{"compound": "Sc4MgRh5", "space_group": "P4/mmm", "system": "(001) face, terminated by Mg over Rh and, on the other side, terminated by Rh over Sc", "method": "r2SCAN", "mean surface energy [J/m²]": 1.72, "mean tensile surface stress averaged over directions [N/m]": 0.1}
{"compound": "α-GaF3", "system": "substitutional S on the F site (S(F)), under the most favorable growth conditions for the defect", "method": "r²SCAN with HSE06 band edges", "remark": "further charges may be stable", "formation energy with Fermi level at valence band top (charge +3) [eV]": -6.51, "formation energy with Fermi level at valence band top (charge +2) [eV]": -3.75, "formation energy with Fermi level at valence band top (charge +1) [eV]": -1.31, "formation energy with Fermi level at valence band top (charge 0) [eV]": 2.40, "formation energy with Fermi level at valence band top (charge -1) [eV]": 8.02}
{"compound": "BiTeO4", "space_group": "C2", "system": "F on O's site, site 4c at 0.1 0.3 0.36, in the growth that favours it most", "method": "r²SCAN with HSE06 band edges", "formation energy with Fermi level in mid gap [eV]": 0.12}
{"compound": "CaAgSb", "space_group": "Pnma", "system": "substitutional Sn on the Sb site (Sn(Sb))", "method": "r²SCAN with HSE06 band edges", "transition level above valence band (0/-1) [eV]": 0.01, "transition level below conduction band (0/-1) [eV]": 0.41}
{"compound": "monoclinic ZrO2", "space_group": "P21/c", "system": "Si-Y pair (Si(Zr)–Y(Zr))", "method": "HSE06", "remark": "some electrons of Si_Zr–Y_Zr(-3) may be the host's own", "transition level above valence band (-1/-3) [eV]": 5.07, "transition level below conduction band (-1/-3) [eV]": 0.13}
{"compound": "ZB InP", "system": "C-Cd pair (C(P)–Cd(In))", "method": "HSE06", "remark": "C_P–Cd_In(+2) can rearrange into a lower defect; the host may rearrange around C_P–Cd_In(+2); C_P–Cd_In can rearrange into a lower defect; shallow levels aren't counted", "highest stable charge [e]": 2}
{"compound": "B-Ta2O5", "space_group": "C2/c", "system": "interstitial Ti", "method": "HSE06", "remark": "further charges may be stable", "emission width at 300 K (hole capture at charge +3) [eV]": 0.75}
{"compound": "TiFeRhAl", "space_group": "F-43m", "system": "(110) face, terminated by TiFeRhAl over TiFeRhAl", "method": "r2SCAN", "surface energy [J/m²]": 2.75}
{"compound": "PuHBrCl", "space_group": "R3m", "method": "r²SCAN+rVV10", "layer strain when freed [%]": 0.0, "layer spacing in the crystal [Å]": 6.71, "shortest contact between layers [Å]": 3.76}
{"compound": "GeSSe (Se content 50%)", "space_group": "Pnma", "system": "random solid solution", "method": "r²SCAN+rVV10", "formation energy [eV per atom]": -0.24}
{"compound": "stillwellite-type LaGeBO5", "space_group": "P31", "system": "vacancy on the Ge sublattice (V(Ge)), under the most favorable growth conditions for the defect", "method": "r²SCAN with HSE06 band edges", "formation energy with Fermi level at valence band top (charge -4) [eV]": 14.95}
{"compound": "beta-Ga2O3", "space_group": "C2/m", "system": "Al-vacancy pair (Al(Ga)–V(O))", "method": "PBE0", "binding energy (positive if they attract) (Al_Ga(0) + v_O(0) → Al_Ga–v_O(0)) [eV]": -0.13}
{"compound": "Pr3NbO7", "space_group": "Cmcm", "system": "(101) face, terminated by a half layer of O over O and O", "method": "r2SCAN", "surface energy [J/m²]": 0.90}
{"compound": "Sr2CuGaO3S", "space_group": "P4/nmm", "system": "substitutional Mg on the Cu site (Mg(Cu)), under the most favorable growth conditions for the defect", "method": "r²SCAN with HSE06 band edges", "formation energy with Fermi level in mid gap [eV]": 2.27}
{"compound": "bixbyite In2O3", "system": "C(i) diffusion, charge state +4", "method": "HSE06", "migration barrier (in all three dimensions) [eV]": 1.80}
{"compound": "YVO4", "space_group": "Cmcm", "system": "substitutional Mo on the vanadium site (Mo(V))", "method": "HSE06", "remark": "further charges may be stable", "transition level above valence band (+1/0) [eV]": 4.27, "transition level below conduction band (+1/0) [eV]": 0.61}